Computed values

cubic SrHg(110) deposited on orthorhombic Sn2S3(101) by r2SCAN+rVV10 with HSE06 band edges (remark: this method failed a lab check: a barrier's change between two metals on one substrate) → barrier height ΦBn 0.536 eV, barrier height ΦBp 0.687 eV
tetragonal TiAl(110) deposited on trirutile MgSb2O6(101), coincidence cell 3 by r2SCAN+rVV10 with HSE06 band edges (remark: this method failed a lab check: a barrier's change between two metals on one substrate) → barrier height ΦBn -0.113 eV, barrier height ΦBp 3.39 eV